Q: What does RPBE give for NiMoN2 in P63/mmc (compare: mixture)?
A: The volume in RPBE is 9.65 Å³ per atom, the formation energy in RPBE is 0.044 eV per atom and the largest moment on an atom in RPBE is 0.88 μB.